DFT results

1. Ta4TiSSe9 [R3m, #160]: r2SCAN+rVV10 mean density of states in a window of roughly ±0.4 eV centred on EF 0.585 states/eV per atom
2. ordered SrZr0.75Ti0.25O3 [P4/mmm, #123], external pressure of 2 GPa: DFT-r2SCAN lattice parameter a 4.089 Å, lattice parameter c 16.27 Å, volumetric mass density 5.274 g/cm³, average distance from each atom to its closest neighbor 2.183 Å
3. G-phase MnAl12, (001) biaxial strain, ε = -0.75%: DFT (LDA) mean density of states in a window of roughly ±0.4 eV centred on EF 0.293 states/eV per atom
4. cesium gadolinium sulfide (CsGdS2) [P6_3/mmc, #194]: DFT-PBEsol E_f -1.89 eV/atom
5. Nb-Ir compound Nb3Ir [Pm-3n, #223], (111) biaxial strain, ε = -1.2%: DFT-r2SCAN lattice parameter a 5.127 Å, volumetric mass density 11.61 g/cm³, average distance from each atom to its closest neighbor 2.634 Å, minimum first-shell distance around Nb 2.564 Å, distance from Nb to its farthest first-shell neighbor 3.181 Å, εzz (z normal to the (111) plane) 1.242 % [lab value: unstrained Nb3Ir (A15, Pm-3n): a = 5.135 Å; unstrained Nb3Ir (Pm-3n): density = 11.52 g/cm³]
6. Ti2MoCoIr2Si3 [Amm2, #38]: DFT-PBEsol cell volume per atom 13.6 A^3/atom
7. Ir-Pt compound IrPt8 [I4/mmm, #139]: DFT-PBEsol mean density of states in a window of roughly ±0.2 eV centred on EF 1.759 states/eV per atom
8. nickel silver tin antimonide (Ni3AgSn2Sb) [Cm, #8], (100) biaxial strain, ε = +3%: MACE-MPA-0 (machine-learned potential) cell volume per atom 18.1 A^3/atom
9. ordered Al0.5In0.5SiTe3 [P312, #149]: rev-vdW-DF2 minimum optical phonon frequency ω_min at the Γ point (imaginary modes negative) 44.39 cm⁻¹
10. WIn2OF5 [I4mm], at 6 GPa: optPBE-vdW cell volume per atom 15.6 A^3/atom
11. potassium uranium fluoride (KUF6) [R-3, #148]: DFT-PBEsol cell volume per atom 16.4 A^3/atom
12. MgRh2S4 [Fd-3m]: PET-OMat-S (machine-learned potential) K0 98 GPa
13. W-Ru-Co-Al compound WRuCoAl [Pmmm, #47]: DFT-HSE06 calculated bandgap energy 0.00 eV
14. H2Ca2O3 [P-3m1], -0.8% uniaxial strain along [11-20]: r2SCAN+rVV10 cell volume per atom 11.7 A^3/atom
15. ErCr5Si3 [Cmcm]: DFT-PBE cell volume per atom 14.3 A^3/atom
16. KPtO6I [P312]: DFT-r2SCAN cell volume per atom 15.5 A^3/atom